Calculated properties

crystal  theory  remark  site-to-site jump frequency per path along the easiest direction at 25 °C [s⁻¹]  site-to-site jump frequency per path along the easiest direction at 100 °C [s⁻¹]  site-to-site jump frequency per path along the easiest direction at 250 °C [s⁻¹]  site-to-site jump frequency per path along the easiest direction at 400 °C [s⁻¹]
single Ti atom adsorbed on Rh(100)  transition-state theory on r2SCAN+rVV10  this method missed its lab check on barriers; the program warned about an electronic state  1.9  510  300000  1e+07
single titanium adatom on copper (111) subjected to 1.5% in-plane biaxial compression  transition-state theory on PBEsol with r2SCAN+rVV10's prefactor  not checked against measurements; only a scale, as the barrier is under 3 kT  1.4e+12  1.5e+12  1.6e+12  1.7e+12
single Y adatom on monolayer MoTe2  transition-state theory on r2SCAN+rVV10  this method missed its lab check on barriers  460000  1e+07  3.7e+08  2.6e+09